{"formula": "conversion of surface-bound cyclo[CCH(O)CH₂CH₂CCHCH₂CH₂] to cyclo[CCH(O)CH₂CH₂CCHCHCH₂] by O adatoms, with OH* as co-product, on Rh(100)", "xc": "harmonic transition-state theory on r²SCAN+rVV10//rev-vdW-DF2", "remark": "the same calculation in rev-vdW-DF2 missed its lab check on barriers; a lower path, on which other bonds change too, may exist", "log10 k_fwd (s⁻¹ per site, unit coverages) at 200 °C": -2.2, "log10 k_fwd (s⁻¹ per site, unit coverages) at 300 °C": 0.4, "log10 k_fwd (s⁻¹ per site, unit coverages) at 400 °C": 2.3, "log10 of the reverse rate constant in s⁻¹ at 300 °C, per site at unit coverages": -4.7}
{"formula": "scission of surface-bound OCCH₂CO into surface-bound CH₂CO and CO on Ir(100)", "xc": "harmonic transition-state theory on RPBE//rev-vdW-DF2", "log10 of the forward rate coefficient in s⁻¹ at 200 °C": 10.4, "log10 of the forward rate coefficient in s⁻¹ at 300 °C": 11.1, "log10 of the forward rate coefficient in s⁻¹ at 400 °C": 11.6, "log10 of the reverse rate constant in s⁻¹ at 300 °C, per site at unit coverages": -0.8}
{"formula": "*MoI₄ → *MoI₃ + *I on NH*-precovered Mo(110), 10.7 NH* nm⁻²", "case": "in-plane cell area 1.12 nm²", "xc": "harmonic transition-state theory on optB88-vdW//rev-vdW-DF2", "remark": "the same calculation in rev-vdW-DF2 missed its lab check on clean surfaces' barriers; the layer rearranges into a higher form than its reference, and a lower one may exist; the barrier may be far too high, as the path may not begin at the reactant's lowest pose; may be too fast, as any rise to the separated fragments isn't counted", "log10 of the forward rate coefficient in s⁻¹ at 200 °C": 9.0, "log10 of the forward rate coefficient in s⁻¹ at 300 °C": 9.7, "log10 of the forward rate coefficient in s⁻¹ at 400 °C": 10.2}